First-principles data

We ran r²SCAN+rVV10 on the band of the bend of OH bonded to Si (mixed with the Si-O stretch of OH bonded to Si; motion of the slab's own bonds; the higher in wavenumber of 2 such; one mode per cell) at the reacting site before the step O-MoOCl3* + H2O → O-MoOCl2(OH)* + HCl (earlier: MoOCl4 binds at O-H and loses Cl as HCl) on α-cristobalite SiO<sub>2</sub>(101) with a single-silanol density of 4.9 nm⁻² (supercell cross-section 1.6 nm²) (remark: not checked against measurements) and found that its infrared intensity (per cell, field normal to the surface) is 3.7 km/mol.